DFT results

Formula, Space group, Functional, Gain of a spin spiral over the lowest collinear order [meV per magnetic atom], Share of a twist's cost that competing couplings take away [%], Angle from collinear of the spiral's nearest spins that turn [°], Twist of the spin spiral [° per nm]
InCrO3, Pnma, r2SCAN+U, 0.0, 0.00, 0.00, 0